With DFT-r2SCAN, we obtain for the Ba_Sr defect in rhombohedral Al9Y2Sr [R-3m] (1 in 4) a lattice constant a of 5.664 Å, a lattice constant c of 26.37 Å, a mean distance from the doped site to its 20 nearest neighbours of 3.542 Å and a change in volume per atom of 0.594 %. Calculations on the (0 1 0) facet of monoclinic SnPbSSe [Cm] (4.2 Å film) with DFT-HSE06 yield an electron affinity of 3.73 eV. With DFT-PBEsol, we obtain for a (010) thin film of AlAg2Mn2S6 (about 10 Å thick (on the ordered crystal's own axes), with O for the outermost S) a work function of 5.59 eV. With DFT-r2SCAN, we obtain for the (010) surface of Pd5Se [C2/m] (4.3 Å film) a density of states within about 0.2 eV of the Fermi level of 0.851 states/eV per atom. Calculations on cubic MoNiSrBaO6 [F-43m] with r2SCAN+rVV10 yield a net magnetic moment of 0.20 μB per atom. Calculations on the (0 0 1) facet of orthorhombic Sc5Si2Te2 [Cmce] (10.8 Å film) with DFT-HSE06 yield a computed band gap of 0.00 eV. With HISS, we obtain for trigonal RhIr2 [P-3m1] a computed band gap of 0.00 eV. With DFT-HSE06, we obtain for the (101) surface of CaCu4Zn4 [I4/m] (7.6 Å film) (remark: doubtful) a density of states within about 0.2 eV of the Fermi level of 0.341 states/eV per atom. Calculations on the neutral Pd_Pt defect (next to 8 Fe and 4 Pt) in monoclinic PdPt4Fe5 [C2/m] (30-atom cell, from the pure elements) with DFT (LDA) (remark: doubtful: it includes the strain energy of another functional's geometry) yield a formation energy of 0.34 eV. With HSEsol+SOC, we obtain for the (1 1 0) facet of cubic RhMoTaTi [F-43m] (8.8 Å film) a work function of 4.66 eV. Calculations on the Sb_Se defect in tetragonal NiAg2Ba2O2Se2 [I4/mmm] (1 in 8) with HISS yield a largest spin moment on one atom of 1.758 μB. Calculations on the neutral Cu_i defect in monoclinic CuRaB2O5 [C2] (27-atom cell) with DFT-HSE06 yield a computed gap between filled and empty levels of 0.065 eV and a largest spin moment on one atom of 0.753 μB. With DFT-PBEsol, we obtain for the (001) surface of SnN2 [Pa-3] (5.1 Å film) an ionization potential of 4.15 eV. Calculations on the neutral In_Ca defect in tetragonal In5PdCa [P4/mmm] (28-atom cell, from the pure elements) with DFT-r2SCAN yield a formation energy of 2.53 eV. Calculations on monoclinic Nb2ZrHfN4 [C2/m] with PET-OMat-S (machine-learned potential) yield a shear modulus (Hill average) of 128.1 GPa, a Young's modulus (Hill average) of 330.6 GPa and a Poisson's ratio (Hill average) of 0.290. With PET-OMat-S (machine-learned potential), we obtain for monoclinic TiHfN2 [C2/m] a volume of 10.8 Å³ per atom. With DFT-r2SCAN, we obtain for the neutral V_H defect (4-fold site) in tetragonal Ti2Ca2BaH14 [I4/mmm] (38-atom cell, from the pure elements) a formation energy of 0.63 eV. With DFT-HSE06, we obtain for the neutral V_In defect (site 1 of 7) in triclinic In7N6As [P1] (28-atom cell, from the pure elements) (remark: doubtful: it includes the strain energy of another functional's geometry) a formation energy of 1.83 eV. With rVV10, we obtain for the neutral Hf_Te defect (site 2 of 3) in monoclinic Hf2STe3 [C2/m] (36-atom cell) a density of states within about 0.4 eV of the Fermi level of 0.380 states/eV per atom. Calculations on the S_P defect in trigonal Al3InN3P [P3m1] (1 in 4) with mBEEF yield a density of states within about 0.4 eV of the Fermi level of 0.059 states/eV per atom. With AM05, we obtain for the (1 0 1) facet of tetragonal AuLaO [P4/nmm] (7.0 Å film) an ionization potential of 3.65 eV. With PET-MAD-S 1.6 (machine-learned potential), we obtain for monoclinic Ba2H2Br3Cl [Pm] a shear modulus (Hill average) of 10.77 GPa, a Young's modulus (Hill average) of 28.58 GPa, a highest zone-centre vibration of the computed cell of 4428 cm⁻¹, an energy of mixing from BaHBr2 and BaHCl2 in the P2/m structure of 6.868 meV/atom, a Poisson's ratio (Hill average) of 0.327 and a longitudinal speed of sound in a polycrystal of 3.200 km/s. Calculations on rhombohedral RhOsBa2O6 [R-3] with MACE-MPA-0 (machine-learned potential) yield an elastic constant C11 of 18.68 GPa, an elastic constant C12 of 242.0 GPa, an elastic constant C13 of 82.27 GPa, an elastic constant C33 of 175.2 GPa, an elastic constant C44 of 14.19 GPa and a highest zone-centre vibration of the computed cell of 518.6 cm⁻¹. With r2SCAN+rVV10, we obtain for vanadium incorporated on the Ir sublattice in cubic Ir3Nb [Pm-3m] (1 in 24) a density of states within about 0.4 eV of the Fermi level of 0.442 states/eV per atom.